formula  case  theory  remark  result
Si–N bond cleavage by F⁻ in the silicon nitride cluster model SiF3-NH2 in aqueous solution  3 additional explicit H₂O, etchant at 1 mol L⁻¹, associative reaction path  DLPNO-CCSD(T)/CBS//B3LYP-D4 plus ωB97M-V/SMD solvation  this method missed its lab check; no saddle was found, so a constrained structure stands in for it; in ωB97M-V/SMD it lies below a neighboring minimum, so is no barrier from that side  Gibbs free energy change at 25 °C from the separated reactants to transition state 1 (Si-F bond-forming step) 29.5 kJ mol⁻¹
gaseous HfMeF  name: fluoro(methyl)hafnium  r2SCAN-D4//ωB97X-D3(BJ)  not checked against measurements  negative-ion vertical detachment energy 0.72 eV
cerium-doped Hf0.5Zr0.5O2, monoclinic P21/c polymorph, 6.25% cation-site doping  polar-phase (111) in-plane lattice, ε∥ = +3%, this phase in its lowest-energy epitaxial orientation, single quasirandom Hf15Zr15Ce2O64 supercell  PBEsol  not checked against measurements  average clamped static dielectric constant 22.0; static permittivity normal to the film at fixed strain, with its long axis at about 55° to the film's normal, its twofold axis at about 55° to the film's normal and the normal within its obtuse angle 22.2; one third of the trace of the optical dielectric tensor 5.43; smallest eigenvalue of the static εr tensor at zero strain change 18.1; intermediate principal component of the static permittivity tensor (clamped) 23.0; highest principal static relative permittivity at constant strain 24.9
gas-phase dissociation MePO3H2 → CH3PO2OH + H  parent molecule: methylphosphonic acid  CCSD(T)//ωB97X-D3(BJ)  not checked against measurements  bond dissociation energy at 0 K 4.91 eV